DFT results

La₂Ti₂O₇, (110) film, ~12 Å thick, indexed on the ordered crystal's axes, outermost O replaced by Se / DFT-HSE06 / electron affinity: 2.9 eV
AgCdAlTe₃(010) surface [#8], 6.6-Å-thick slab / DFT-HSE06 / electron affinity: 3.9 eV